Simulation summary

| crystal | symmetry | theory | band gap's slope at 300 K (by vibrations at a fixed lattice) [meV/K] | band gap's zero point shift (by vibrations at a fixed lattice) [meV] | band gap's shift at 300 K (by vibrations at a fixed lattice) [meV] |
|---|---|---|---|---|---|
| Ag₂GaAlSe₄ | I4̄ | r2SCAN meta-GGA | -0.13 | -52 | -69 |
| MgAl₂GeN₄ | I4̄2m | r2SCAN meta-GGA | -0.50 | -360 | -435 |